DFT results

| crystal | space group | theory | static relative permittivity |
|---|---|---|---|
| Ca4Mn2O7 | Cmce, no. 64 | r²SCAN+U and HSE06 | 15.9 |
| Sr2TeF2 | I4/mmm, no. 139 | r2SCAN | 11.4 |
| Lu(SeO3)F | P21/c, no. 14 | r2SCAN | 10.8 |
| Mg4MnTe4Se | I-4 | r²SCAN+rVV10 and HSE06 | 7.3 |